Calculated properties

## tetragonal intermetallic Rh4Zn3Sn (space group I4/mmm)
PET-MAD-S 1.6 (machine-learned potential) results
bulk modulus B: 173 GPa

## cubic perovskite SrMoO3
DFT-HSE06 results
bulk modulus B: 209 GPa

## orthorhombic intermetallic Pd5Ni7 (space group Cmmm)
EAM (force field) results
bulk modulus B: 155 GPa

## tetragonal intermetallic TiAg (space group P4/mmm)
DFT (LDA) results
bulk modulus B: 140 GPa

## tetragonal intermetallic NbRhAl5 (space group P4/mmm)
DFT-PBEsol results
bulk modulus B: 134 GPa

## CsNa2VSe4 (space group I-42m)
PET-OMat-S+D3(BJ) (machine-learned potential) results
bulk modulus B: 22 GPa

## hcp Al (space group P63/mmc)
MACE-MPA-0 (machine-learned potential) results
bulk modulus B: 77 GPa
lab value: Al (Fm-3m): bulk modulus 70 GPa (typical value)

## tetragonal intermetallic MoRh4 (space group I4/mmm)
PET-MAD-S 1.6 (machine-learned potential) results
bulk modulus B: 234 GPa

## orthorhombic MnPbSb2O8 (space group Cmmm)
SevenNet-l3i5 (machine-learned potential) results
bulk modulus B: 137 GPa

## cubic intermetallic Ta2MoMn (space group Fm-3m)
MACE-MPA-0 (machine-learned potential) results
bulk modulus B: 267 GPa

## tetragonal Y4AlS3 (yttrium aluminum sulfide) (space group I4/mmm), on the lattice of Y4InS3
DFT-r2SCAN results
bulk modulus B: 69 GPa

## orthorhombic intermetallic Co5NiIn6 (space group Cmmm)
PET-OMat-S (machine-learned potential) results
bulk modulus B: 118 GPa

## tetragonal KLaI4 (potassium lanthanum iodide) (space group P4/mmm)
DFT-HSE06 results
bulk modulus B: 19 GPa

## rhombohedral intermetallic Ag5Sn (space group R32)
PET-OMat-S (machine-learned potential) results
bulk modulus B: 77 GPa

## K4HF3 (space group Pm-3m)
DFT-PBEsol results
bulk modulus B: 28 GPa

## tetragonal Mg2GeSiN4 (space group I-42m)
PET-OMat-S (machine-learned potential) results
bulk modulus B: 160 GPa

## tetragonal AgHg2AlSe4 (silver mercury aluminum selenide) (space group I-42m)
PET-OMat-S (machine-learned potential) results
bulk modulus B: 46 GPa

## tetragonal La2TaPt4Si3 (lanthanum tantalum platinum silicide) (space group P-4m2)
DFT-PBEsol results
bulk modulus B: 161 GPa

## tetragonal Li4SnS4 (lithium tin sulfide) (space group I-42m)
WC results
bulk modulus B: 19 GPa

## monoclinic Cd3Al2P4 (cadmium aluminum phosphide) (space group C2/c)
PET-OMat-S (machine-learned potential) results
bulk modulus B: 46 GPa

## orthorhombic intermetallic TiV2Cr (space group Immm)
DFT-r2SCAN results
bulk modulus B: 179 GPa

## RbLiWO4 (space group P63), on the lattice of RbLiCrO4
DFT-HSE06 results
bulk modulus B: 44 GPa

## tetragonal CuTlTe2 (copper thallium telluride) (space group P-4m2)
WC results
bulk modulus B: 44 GPa

## tetragonal intermetallic NbRu5Al4 (space group P4/mmm)
PET-OMat-S (machine-learned potential) results
bulk modulus B: 200 GPa

## cubic intermetallic MnNiSn (space group F-43m)
PET-OMat-S (machine-learned potential) results
bulk modulus B: 94 GPa

## CaCoGe (space group P4/nmm), at 6 GPa
DFT-HSE06 results
bulk modulus B: 100 GPa

## tetragonal intermetallic NbZn2 (space group I4/mmm)
DFT-PBEsol results
bulk modulus B: 140 GPa

## monoclinic C6H4BrNO (space group P2_1)
r²SCAN+D3(BJ) results
bulk modulus B: 9 GPa

## monoclinic Rb2SrZn2S4 (rubidium strontium zinc sulfide) (space group C2/m)
DFT-PBEsol results
bulk modulus B: 27 GPa

## rhombohedral intermetallic PtAgSn6 (space group R-3)
PET-OMAD-S (machine-learned potential) results
bulk modulus B: 62 GPa

## cubic intermetallic Ag4PbBi (space group F-43m)
DFT (LDA) results
bulk modulus B: 94 GPa

## cubic KCaTa2O6 (potassium calcium tantalum oxide) (space group Fm-3m), on the lattice of KBaTa2O6
MACE-MPA-0 (machine-learned potential) results
bulk modulus B: 142 GPa